When Ga$_4$ZnRh$_3$Ca$_2$ in P$\bar{4}$m2 is calculated with DFT (r2SCAN), the absolute value of the nuclear quadrupole coupling constant of zinc is 10.7 MHz and the position of the highest-frequency peak in the zinc NQR spectrum is 3.21 MHz. We ran DFT (r2SCAN) on Zn$_6$AgCu in P$\bar{6}$m2 and found that its ρλ figure of merit along the worst transport axis is 9.96 ×10⁻¹⁶ Ω m².